DFT results

formula & symmetry & case & method & calculated E_g [eV] \\
\hline
orthorhombic tungsten ruthenium cobalt silicide (WRuCoSi3) & Pmm2 & - & PBEsol+DMFT & 0.0 \\
Ti2TaNbC3 & R3m & (11-20) surface, 4.6 Å film & PBEsol & 0.0 \\